Calculated properties

[PBEsol+SOC] Mo in Im-3m, cubic: DOS at E_F = 0.584 states/eV per atom, average v_F = 8.137 10⁵ m/s